Task: estimate the HSE06 result for Ni_i in 4H-SiC in P6_3mc, #186 (overall spin moment 1 μB when the defect charge is +1, 0 μB when it is 0) (remark: such values missed their lab check).
Answer: relaxation energy (charge +1, from the geometry of charge 0) 0.38 eV, Huang Rhys factor (charge +1, from the geometry of charge 0) 8.1, effective phonon energy (charge +1, along the +1/0 configuration coordinate) 40 meV, relaxation energy (charge 0, from the geometry of charge +1) 0.44 eV, Huang Rhys factor (charge 0, from the geometry of charge +1) 8.4 and effective phonon energy (charge 0, along the +1/0 configuration coordinate) 45 meV